Simulation summary

At the r²SCAN level, Sc2FeCuC (scandium iron copper carbide) [P4/mmm, no. 123] shows a real relative permittivity (n² − k²) at 633 nm of 3.9 and an optical dielectric constant (imaginary part, 633 nm) of 13.
According to r²SCAN, Hf3MoAl8 [R3m] has a real relative permittivity (n² − k²) at 633 nm of 6.4 and an optical dielectric constant (imaginary part, 633 nm) of 27.
According to r²SCAN, the Mg-Pt-Ga compound Mg3Pt2Ga [Ibam, no. 72] has a real relative permittivity (n² − k²) at 633 nm of -14 and an optical dielectric constant (imaginary part, 633 nm) of 16.
At the r²SCAN level, CrNi5As (chromium nickel arsenide) [P4/mmm, no. 123] shows a real relative permittivity (n² − k²) at 633 nm of -7.6 and an optical dielectric constant (imaginary part, 633 nm) of 29.
At the r²SCAN level, LaAu4Sb (lanthanum gold antimonide) [F-43m, no. 216] shows a real relative permittivity (n² − k²) at 633 nm of 3.4 and an optical dielectric constant (imaginary part, 633 nm) of 26.
At the r²SCAN level, the Ca-Ag-Au compound Ca3Ag3Au2 [P-62m, no. 189] shows a real relative permittivity (n² − k²) at 633 nm of -11 and an optical dielectric constant (imaginary part, 633 nm) of 9.4.
At the r²SCAN level, PrCu2Si2 (praseodymium copper silicide) [I4/mmm, no. 139] shows a real relative permittivity (n² − k²) at 633 nm of 0.30 and an optical dielectric constant (imaginary part, 633 nm) of 20.
According to r²SCAN, La2RhPd4Sb3 (lanthanum rhodium palladium antimonide) [P-4m2, no. 115] has a real relative permittivity (n² − k²) at 633 nm of -1.1 and an optical dielectric constant (imaginary part, 633 nm) of 12.